MgZr2Pt9 (P4/mmm), +2% biaxial strain in the (110) plane, other dimensions held
functional: DFT-PBEsol
DOS within ~0.4 eV of E_F: 0.561 states/eV per atom
E_strained − E_unstrained: 20.06 meV/atom
average in-plane stress (tensile positive): 9.691 GPa